Calculated properties

| Crystal | Symmetry | Case | Functional | Remark | log₁₀(N<sub>vac</sub>/N<sub>host</sub>) for a trapped N fraction of 0.5 at T = 100 °C | log₁₀(N<sub>vac</sub>/N<sub>host</sub>) for a trapped N fraction of 0.5 at T = 400 °C | log₁₀(N<sub>vac</sub>/N<sub>host</sub>) for a trapped N fraction of 0.5 at T = 800 °C |
|---|---|---|---|---|---|---|---|
| Ta<sub>2</sub>C | #164 | N at a vacancy trap on the Ta sublattice | r²SCAN+rVV10 on rescaled r²SCAN geometries | not checked against measurements | -17.9 | -10.4 | -6.9 |
| Mo<sub>3</sub>Si | #223 | N at a vacancy trap on the Si sublattice | r²SCAN+rVV10 on rescaled r²SCAN geometries | not checked against measurements | -29.9 | -16.8 | -10.7 |